r²SCAN predicts that triclinic TeSe$_{3}$O in #1 has an average volume per atom of 28 Å^3/atom.
r²SCAN gives cubic HfPdAgSn in #216 (in the unit cell of HfPdAgAl) an average nearest-neighbor distance of 2.800 Å and an average nearest-neighbor distance at the 8-coordinate Sn site of 2.800 Å.
LDA gives W2Nb in Cmcm an average volume per atom of 16 Å^3/atom.
BLYP gives TaNbAsP in Pc (+1.5% biaxial strain in the (010) plane) an average volume per atom of 18 Å^3/atom.